Calculated properties

Compound  Symmetry  System  Functional  Remark  Substitution energy [eV]
CdHgZnS3  P21, monoclinic  In(Hg) center, substitution level 1/6  MACE-MPA-0 (machine-learned potential)  -  -0.77
GdAuCu4  F-43m, cubic  Fe(Cu) center, substitution level 1/16  HSE06 hybrid DFT  doubtful: it includes the strain energy of another functional's geometry  0.76
Au7Al3  P63mc, hexagonal  Cd(Al) center, substitution level 1/12  SevenNet-0 (machine-learned potential)  -  0.45
In2Al5P3As4  R3m, rhombohedral  Te(P) center (next to 4 Al), substitution level 1/9  AM05  doubtful: it includes the strain energy of another functional's geometry  1.24
GaBPSb  P3m1  Sn substituting for P, 1 in 9  MACE-MPA-0 (machine-learned potential)  -  1.57
La3Ag2Al7  R-3m, rhombohedral  Cu(Ag) center, substitution level 1/8  HSE06 hybrid DFT  -  -0.02
NiAs-type aluminum phosphide  P63/mmc, hexagonal  Sn(Al) center, substitution level 1/36  r2SCAN meta-GGA  -  1.71
Sr2Ga2Al  C2/m, monoclinic  Cu(Ga) center (9-fold site), substitution level 1/12  PET-OMat-S (machine-learned potential)  -  0.64
Ba2HgO2Br2  C2/m, monoclinic  Te(Br) center, substitution level 1/8  HSE06 hybrid DFT  -  2.81
Ni5AuCu2In4  P3m1  Ag substituting for Cu (next to 3 Au, 5 In and 6 Ni), 1 in 6  OFR2  doubtful: it includes the strain energy of another functional's geometry  0.19
RhCr3S6  R-3, rhombohedral  Sn(Cr) center (site 2 of 2), substitution level 1/9  HSE06 hybrid DFT  -  2.41
Ho2CN2O2  P-3m1, trigonal  Lu(Ho) center, substitution level 1/8  SOGGA  doubtful: it includes the strain energy of another functional's geometry  -0.41
Au3SnSb2  I4/mmm, tetragonal  Mg(Sn) center, substitution level 1/5  HSE06 hybrid DFT  doubtful: it includes the strain energy of another functional's geometry  -0.70
GaB2P3  Cm, monoclinic  As(P) center (site 2 of 6), substitution level 1/12  r2SCAN meta-GGA  -  0.53
Ti2CO  I41/amd  Si substituting for C, 1 in 8  HSE06 hybrid DFT  -  4.46
La3CSb  Pm-3m, cubic  Y(La) center, substitution level 1/24  HSE06 hybrid DFT  -  -0.06